Simulation summary

- α-cristobalite SiO2(101) with 4.9 single silanols per nm², band of the bend of OH bonded to Si (mixed with the Si-O stretch of OH bonded to Hf and Si; motion of the slab's own bonds; one mode per cell) at the reacting site after the step O-Hf(OMe)3* + H2S → O-Hf(OMe)2(SH)* + MeOH (earlier: Hf(OMe)4 monomer binds at O-H and loses OMe as MeOH), 1.6 nm² cell: rev-vdW-DF2 (remark: not checked against measurements; the product may have lower forms; less sure, as it couples to atoms that were held) infrared intensity I$_{⊥}$ (per cell, field perpendicular to the surface plane) 86 km/mol